Computed values

## h-BN (P63/mmc), Si on B's site next to interstitial H, at the measured lattice, charge +1, spin 1/2, about Cs symmetry, nucleus: N with 1 H at 1.03 Å, 2 B at 1.52 Å and 1 Si at 1.80 Å, 1.8 Å from the atom with the most spin
HSE06 hybrid DFT results
remark: this charge is never the stable one
isotropic hyperfine parameter A$_{iso}$ of ¹⁴N: 37.1 MHz
¹⁴N dipolar HFCC A$_{dip}$ (A∥ = A$_{iso}$ + 2A_dip): 3.10 MHz
¹⁴N nuclear quadrupole coupling constant: 1.74 MHz
η$_{Q}$: 0.82
Voronoi spin population of the atom: 0.061 electrons
s contribution to the site's PAW-sphere spin magnetisation: 0.012 electrons

## vacuum-separated Hf$_{0.5}$Zr$_{0.5}$O$_{2}$ (001) slab containing 6 cation layers and constructed from the monoclinic structure (space group P21/c), Hf and Zr in alternate planes, 2×1 cell, bare, doped with 1 Ce for Hf per 53 Å² cell, dopants in the middle layers
LDA on r²SCAN+rVV10 geometries results
remark: not checked against measurements; its sign can depend on which middle layer the dopants took
change in the vacuum-level step ΔE$_{vac}$ due to doping (high-E$_{vac}$ minus low-E$_{vac}$ surface, labeled before doping): 0.01 eV

## clean bixbyite Y$_{2}$O$_{3}$(111) surface, O atom (bonded to Mo) of intact adsorbed MoO2Cl2, coverage = 0.52/nm2
r²SCAN+rVV10 results
remark: partly dissociated, with a bond stretched by over 18%; at best metastable, as a reacted form is lower
bond distance R(O–Mo): 1.67 Å
height above the topmost non-hydrogen atom of the adsorbate-free surface: 3.0 Å

## zinc blende indium phosphide (F-43m, #216), Bi substituting for In, defect charge of +2
r2SCAN meta-GGA results
mean Bader charge on 4 P atoms at 2.6 Å from the defect centre: -0.70 e
mean Bader charge on 11 In atoms at 4.2 Å from the defect centre: 0.82 e

## polar orthorhombic zirconia, Re substituting for Zr, at the chemical-potential limit giving the lowest formation energy, Δμ(Re) = 0 eV, Δμ(Zr) = -6.26 eV (elemental references)
r²SCAN with HSE06 band edges results
remark: an unsure finite-size correction; not checked against measurements
E$_{f}$(q = -5, E$_{F}$ = E$_{VBM}$): 24.32 eV

## aluminum arsenide (F-43m, #216), C_As at the As core of the 30° Shockley partial dislocation, Burgers vector 1/6⟨112⟩, line along ⟨110⟩, glide plane (111), core structure: glide set, with its core atoms paired along the line, one defect per 16.1 Å of line
dielectric-dependent r²SCAN hybrid on r²SCAN geometries results
remark: the same calculation in r2SCAN missed its lab check in Si; includes the potential of a charged line, which depends on the cell
segregation energy to the dislocation for charge state -1, sign chosen so that positive means attraction: 0.66 eV

## gaseous CH2SH, name: sulfanylmethyl radical
G0W0@ωB97X-D3(BJ)//ωB97X-D3(BJ) results
remark: not checked against measurements
binding energy of occupied level 7, counted from the highest, with levels of like energy grouped: 16.2 eV
binding energy of occupied level 8, counted from the highest, with levels of like energy grouped: 20.1 eV
binding energy of occupied level 9, counted from the highest, with levels of like energy grouped: 20.9 eV
binding energy of occupied level 10, counted from the highest, with levels of like energy grouped: 24.8 eV

## H-Si(100) surface (2×1, 1 H on each dimer atom), etch step (*Si)2(*SiH)Si• + PF5(g) → (*Si)2(*SiH)SiF + PF4(g) (the dangling bond taking F from PF5), 1.18 nm² slab model
r²SCAN+rVV10 results
remark: not checked against measurements; other bonds change too
relative energy of the separated products (separated reactants = 0): -0.23 eV
reaction energy before product desorption (relative to isolated reactants): -0.60 eV
energy required to desorb the volatile reaction product: 0.37 eV

## Tl-substituted 4H-SiC (P63mc, 6.25% of C atoms replaced, dopant density 3.0×10²¹ cm⁻³), periodically repeated neutral dopants, h site coordinated by 4 Si, r2SCAN lattice constants of the pristine host, site symmetry 3m, no SOC
HSE06 on r²SCAN geometries results
remark: not checked against measurements; the structure may be peculiar to so small a cell; another form is close in energy, and other methods may prefer it
computed centroid of the second-lowest in-gap impurity band, measured from the valence band maximum: 1.95 eV
computed bottom of the second-lowest impurity band in the gap above the valence band edge: 1.52 eV
computed top of the second-lowest impurity band in the band gap, measured from the valence band maximum: 2.24 eV
fractional occupancy of the second-lowest impurity band within the band gap: 100 %
Tl weight of the second-lowest in-gap impurity band: 32 %
fraction on the neighbours of Tl of the second-lowest impurity band in the gap: 25 %

## reaction Ti(N(CH3)2)4* → Ti(N(CH3)2)3* + N(CH3)2* on Si/Ti-terminated C54-TiSi2(131) (axes a < b < c)
rev-vdW-DF2 results
remark: this method puts whole depositions too far uphill
Δ$_{r}$E for separately adsorbed species: -1.56 eV

## 4H-silicon carbide, complex formed by a C interstitial and Sc substituting for Si, 4H polytype, charge state 0, point group Cs
HSE06 at r²SCAN's lattice results
d(C–C) at the defect: 1.292 Å

## ZrO$_{2}$ in the tetragonal P42/nmc phase with 6.25% scandium and 3.12% tungsten substitution on the cation sublattice, relaxed lattice parameters and positions (zero stress), one Zr$_{29}$Sc$_{2}$WO$_{64}$ SQS, no configurational averaging
r2SCAN meta-GGA results
remark: not checked against measurements
pseudocubic lattice parameter, shortest axis: 5.090 Å
b$_{pc}$ (a$_{pc}$ ≤ b$_{pc}$ ≤ c$_{pc}$): 5.093 Å
longest cell edge in the pseudocubic setting: 5.243 Å

## Ti-substituted 4H-SiC (P63mc, 2.78% of Si atoms replaced, dopant density 1.3×10²¹ cm⁻³), ordered array of neutral impurities on quasi-cubic (k) sites, 4 nearest-neighbor C, pure host's r2SCAN lattice, local symmetry 3m, spin-orbit coupling neglected
TASK on r²SCAN geometries results
remark: not checked against measurements; another form is close in energy, and other methods may prefer it
number of itinerant carriers in the host bands per dopant: 0.00

## pristine (110) facet of Ta, ordered monolayer of the phosphonic acid C6H7O3P (R-PO(OH)2 → RPO3H* + ½ H2, R = phenyl), molecular coverage 4.35 nm⁻², 2 per periodic cell
BEEF-vdW on rev-vdW-DF2 geometries results
remark: not checked against measurements; a ring has leant over, and binds through its carbons; a proton has passed between the heads, so the equation gives their average form
average reaction energy per adsorbate (uncoated surface and gas as reference, negative = favourable): -2.60 eV

## amorphous In-Ga-Zn oxide (In:Ga:Zn = 4:1:1), O atom (bonded to 3 In; 3.42 Å from the defect) at interstitial H (charge +1; as a hydroxyl; nearest metals Zn at 2.5 Å, In at 2.6 Å, In at 2.6 Å, In at 3.3 Å and Zn at 3.4 Å)
HSE06 on r²SCAN geometries results
remark: such values missed their lab check; a learned potential made the glass
nuclear quadrupole coupling constant C_Q of ¹⁷O: 4.00 MHz

## transition state for diffusion of S into the Si-terminated MnP-type RhSi(011) surface, b < a < c setting, 1.3 S/nm², between the most stable site within 2.15 Å of the surface and that 2.15–4.3 Å deep
rev-vdW-DF2 results
remark: a whole plane shifted sideways, so it may depend on the slab's size; the saddle leads to a state with a displaced host atom
signed vertical distance of S above the clean slab's top atoms: -3.81 Å
nearest-neighbor S–Si distance: 2.16 Å
nearest-neighbor S–Rh distance: 2.25 Å
Bader charge of the sulfur atom: -0.80 e